Calculated properties

When SiSnBi (space group Cm) is calculated with r²SCAN, the V/N is 26.6 Å³ per atom. When Sc<sub>5</sub>S<sub>2</sub> (space group C2/c) is calculated with HSE (remark: doubtful: it includes the strain energy of another functional's geometry), the heat of formation is -1.12 eV per atom. We ran SevenNet-0+D3(BJ) (machine-learned potential) on CuAgC<sub>8</sub>N<sub>6</sub> (space group Cm) and found that its arithmetic mean of the Voigt and Reuss shear moduli is 6.86 GPa, its Hill-averaged Young's modulus is 18.96 GPa, its highest zone-center phonon frequency of the computed cell is 2280 1/cm, its alloy formation enthalpy from the Ima2 parent compounds AgC<sub>4</sub>N<sub>3</sub> and CuC<sub>4</sub>N<sub>3</sub> is 0.958 meV atom⁻¹ and its Hill-averaged Poisson ratio is 0.382. When substitutional N on the O site (site 2 of 2) in CuAsO<sub>4</sub> (space group C2/c) (12.5% N-doped) is calculated with LC-ωPBE, the computed highest occupied to lowest unoccupied eigenvalue gap is 7.620 eV, the net spin magnetisation per cell is 1 μ_B and the maximum local spin moment is 0.806 μ_B. We ran GGA-PBEsol on MnFe5GeGa (space group Amm2) and found that its heat of formation is -0.12 eV per atom. When the neutral Cu interstitial in ZrBr<sub>2</sub>I<sub>2</sub> (space group P-1) (30-atom supercell) is calculated with r2SCAN+D3(BJ), the largest displacement magnitude among host-lattice atoms is 0.336 Å. When a Rh<sub>3</sub>Al<sub>4</sub>(0001) slab (space group R-3m) (13.4 Å thick film) is calculated with HISS, the electron work function is 4.44 eV. We ran HSE on neutral Rb_{i} in HgRbCsF6 (space group P3m1) (27-atom simulation cell) (remark: doubtful: the average over energy may be far from the value at the Fermi level itself, and can even change the other way) and found that its mean density of states in a window of roughly ±0.4 eV centred on E<sub>F</sub> is 0.532 states/eV per atom. We ran DFT-LDA on a neutral missing In atom in Mg<sub>5</sub>ZnIn<sub>2</sub> (space group C2/m) (32-atom supercell, elemental reference states) (remark: doubtful: it includes the strain energy of another functional's geometry) and found that its defect formation enthalpy ΔH<sub>f</sub> is 1.06 eV. When the (0001) surface of ThCs2I6 (space group P-3m1) (film thickness 20.5 Å) is calculated with HSE, the γ<sub>surf</sub> is 0.02 J/m^2. When Mg<sub>4</sub>AuCu<sub>2</sub>Ga (space group C2/m) is calculated with HISS, the V/N is 16.9 Å³ per atom. When ZnCu3Sn3SiP8 (space group C2) is calculated with PET-MAD-S 1.6 (machine-learned potential), the heat of formation is -0.10 eV per atom. When ScPd<sub>7</sub>As<sub>2</sub> (space group I4/mmm) is calculated with r²SCAN, the mean density of states in a window of roughly ±0.2 eV centred on E<sub>F</sub> is 0.402 states/eV per atom. When a neutral Se vacancy in YAgSeTe (space group Cmm2) (32-atom cell, from the pure elements) is calculated with HSE (remark: doubtful: it includes the strain energy of another functional's geometry), the defect formation enthalpy ΔH<sub>f</sub> is 3.09 eV. We ran HSE on an Au<sub>3</sub>Ag<sub>8</sub>(100) slab (space group C2/m) (4.4 Å thick film) (remark: doubtful) and found that its mean density of states in a window of roughly ±0.2 eV centred on E<sub>F</sub> is 0.275 states/eV per atom. When MgLa<sub>2</sub>GeO<sub>6</sub> (space group R-3) is calculated with LAK, the computed width of the largest electronic gap close to E<sub>F</sub> is 5.093 eV and the computed highest occupied to lowest unoccupied eigenvalue gap is 5.093 eV. We ran HSE on a neutral S self-interstitial in Cd<sub>6</sub>SSe<sub>2</sub>Te<sub>3</sub> (space group Pmm2) (24-atom supercell) and found that its largest displacement magnitude among host-lattice atoms is 1.102 Å. We ran r2SCAN-L on substitutional In on the Si site in B20 NiSi (space group P2<sub>1</sub>3) (substituted fraction x = 1/16) (remark: doubtful: it includes the strain energy of another functional's geometry) and found that its substitutional energy is 0.64 eV. We ran HSE on Mg<sub>3</sub>CdB<sub>8</sub> (space group P6/mmm) (remark: doubtful: it includes the strain energy of another functional's geometry) and found that its heat of formation is 0.05 eV per atom. We ran HSE on a neutral Hf-on-Al antisite defect in Hf<sub>3</sub>AlN<sub>2</sub> (space group P6<sub>3</sub>/mmc) (48-atom supercell) and found that its mean density of states in a window of roughly ±0.4 eV centred on E<sub>F</sub> is 0.226 states/eV per atom. We ran GGA-PBEsol on KCuTe (space group P-6m2) and found that its electron effective mass is 0.10 m_e. We ran BEEF-vdW on the neutral H interstitial in HfCoAs (space group Pnma) (24-atom supercell, elemental reference states) (remark: doubtful: it includes the strain energy of another functional's geometry) and found that its defect formation enthalpy ΔH<sub>f</sub> is 0.76 eV. We ran r²SCAN on substitutional S on the P site (next to 1 Al and 3 Ga) in Ga<sub>2</sub>AlBP<sub>4</sub> (space group P3m1) (substituted fraction x = 1/16) and found that its unit-cell parameter a is 3.705 Å, its unit-cell parameter c is 12.28 Å, its average distance from the dopant site to its 4 nearest neighbors is 2.399 Å and its relative change in mean atomic volume is 0.238 %. When the (010) surface of Pd5Ag (space group Cmmm) (17.6 Å film) is calculated with rev-vdW-DF2, the electron work function is 5.20 eV.